Calculated properties

Ca2LaZn4 [Immm] / r²SCAN / unscreened intraband plasma energy 3.64 eV / smallest principal value of unscreened ħω_p 2.61 eV / lowest plasmon frequency 11.48 eV / plasmonic quality factor −ε_1/ε_2 at 633 nm 1.2 / solar absorptivity of the opaque material 30 % / daylight transmission at 10 nm thickness 40 %